Calculated properties

| compound | space group | case | theory | remark | result |
|---|---|---|---|---|---|
| Al2O3 | - | C–vacancy pair moving on the O sublattice, θ-phase, q = 0 | RPA+ on HSE06's orbitals | r2SCAN's barrier changed by +0.39 eV from the smaller supercell to the larger, so it may not be converged in the cell's size; r2SCAN's value in the smaller cell, where this and the later corrections are taken, differs from the larger cell's by 0.39 eV; this method missed its lab check | activation energy for migration along [0 1 0] 3.52 eV |
| SiC | F-43m, no. 216 | interstitial Pd (Pd_{i}) diffusion, 3C, q = 0 | HSE06 hybrid DFT | - | E_mig for 3D diffusion 1.93 eV |